Calculations on P63/mmc Ru(0001) on P4/mmm FePd(101) with r2SCAN+rVV10 yield an ideal work of separation (W$_{sep}$) of 4.74 J m-2, a shortest interatomic distance across the interface of 2.64 Å and a contact potential difference of 0.453 eV.